Computed values

Compound & Symmetry & System & Functional & Volume [Å^3/atom] \\
\hline
Co-Al compound CoAl₃ & P4/mmm & under uniaxial strain of +1.2% in the [100] direction & EAM (force field) & 15.3 \\
hafnium tantalum carbide (HfTa₄C₅) & R-3m & (0001) in-plane biaxial strain of -1% & PBEsol & 11.0 \\
Au₄GeSiSb₄ & Amm2 & - & PBEsol & 23.0 \\
Mn2CoPd & P4/mmm & - & SevenNet-l3i5 (machine-learned potential) & 13.5 \\